DFT results

With optB88-vdW, we obtain for trigonal SiSb4Se7 (P-3m1) a ΔH_f of -0.2 eV atom⁻¹.